DFT results

compound & symmetry & system & functional & near-Fermi-level density of states (DOS, window half-width ≈ 0.4 eV) [states/eV per atom] \\
\hline
Al$_{3}$NiRh$_{2}$Zr$_{2}$Hf & No. 8 & - & HSE06 & 0.425 \\
AuYLaSi$_{3}$ & No. 69 & - & WC & 0.351 \\
Y2AuZn7 & C222 & - & r²SCAN+rVV10 & 0.484 \\
Zn$_{4}$Ag$_{8}$Sc & No. 12 & neutral Zn on the Ag site (Zn$_\text{Ag}$) (14-fold site), 26-atom cell & r²SCAN+rVV10+SOC & 0.412 \\